DFT results

With HISS, we obtain for a Cr substitutional on Hf (Cr(Hf)) in monoclinic HfO2 (net spin 2 μB at charge 0 and 3 μB at charge -1) (remark: the host also self-traps holes; such values missed their lab check) a vertical emission energy for radiative capture of a hole by the defect in charge state -1 of 0.48 eV and a vertical absorption energy for exciting a valence band electron to the defect at charge 0 of 2.98 eV.
Calculations on a neutral Pd atom interacting with a neutral Ag atom in vacuum (lowest electronic state found, head-on collision, by centre-of-mass energy) with scalar-relativistic MP2 (remark: not checked against measurements; less sure, as one determinant describes the pair poorly) yield an apsis of the collision at 1 eV of 2.057 Å and an apsis of the collision at 30 eV of 1.466 Å.
Calculations on P on Al's site in alpha-Al2O3 (R-3c) (net spin 0 μB at charge -2 and 1 μB at charge -3) with DD-r²SCAN + one-dimensional multiphonon theory with HSE06 coupling (remark: a lower electronic state was found; one charge is never the lowest (negative U); the carrier changes its orbital on the way; from an extrapolated curve; such values missed their lab check badly, and real capture can be far faster) yield a σn(T = 300 K) for direct multiphonon capture of an electron at a defect of charge -2 of 8.1e-20 cm².
With optB88-vdW//rev-vdW-DF2, we obtain for surface decomposition of CH3I* to CH3* + I* on the Si termination of Mo3Si(110) (remark: the same calculation in rev-vdW-DF2 missed its lab check) a forward activation barrier from the adsorbed reactant of 0.71 eV and a TS energy vs. gas-phase reactant of -0.07 eV.
Calculations on perovskite SrTiO3 with 1 Hf for Ti in 4 formula units ((111) film clamped to the lattice of SrRuO3, space group P1) with PBEsol (remark: not checked against measurements; for one orientation of the dopants) yield a strain energy relative to the unstrained cell of 13.2 meV per formula unit, an average in-plane stress (tensile positive) of -3.2 GPa and an applied biaxial strain (positive for tension) of -1.06 %.
With HSE06 ΔSCF on r²SCAN+rVV10 geometries, we obtain for a C atom (in C7H19HfN2O; bonded to 2 H, N and C; one of 2 alike) of the adsorbed product of the step O-Hf(NEtMe)3* + MeOH → O-Hf(NEtMe)2(OMe)* + HNEtMe (earlier: Hf(NEtMe)4 binds at O-H and loses NEtMe as HNEtMe) on α-cristobalite SiO2(101) with 4.9 single silanols per nm² (coverage 0.61 per nm²) (remark: not checked against measurements; the product may have lower forms) a XPS chemical shift of C 1s vs. C bonded to 2 H, N and C in Hf(NEtMe)4(g) of -0.29 eV.
With HSE06-D3(BJ)//r²SCAN+rVV10, we obtain for the etch step (*N)2SiF2 + HF(g) + NH3(g) → (*N)SiF3 + *NH + NH3(g) (HF breaking the Si-N back bond, with NH3 as the proton's relay; once the site has reacted with 1 HF) on amorphous Si3N4 surface with 4.3 F/nm² and 4.3 NH/nm² (at the Si that starts bonded to F at 1.58, F at 1.58, N at 1.72 and N at 1.74 Å, whose 1.72 Å bond breaks, 1.16 nm² cell) (remark: not checked against measurements; a better way to the gas may need less; its edge-sharing tetrahedra may be unusually reactive; one patch of a glass that a learned potential made; one site of one small amorphous model; the surface is metastable, as it has a lower form) an E_des of the gaseous product of 0.42 eV.
Calculations on the band of the Ge-H stretch of GeH bonded to three Si (one mode per cell) at the reacting site after the step PH3(g) → PH2* + H* (at the two atoms of one dimer (bare Si and bare Ge)) on clean Si(001)-(2×1) surface (2.4 nm² cell) with rev-vdW-DF2 (remark: not checked against measurements; the product may have lower forms) yield an IR intensity per cell from the dynamic dipole normal to the surface of 19 km/mol.